Simulation summary

| Compound | Case | Method | Remark | Adsorbate binding energy Eb (more negative = stronger binding) [eV] |
|---|---|---|---|---|
| SiHCl3 adsorbed on hydroxylated α-quartz SiO2(0001) with 9.7 geminal OH groups per nm² | molecularly adsorbed at 0.70 per nm² | HSE06-D3//r²SCAN+rVV10 | the same calculation in r2SCAN+rVV10 missed its lab check | -0.40 |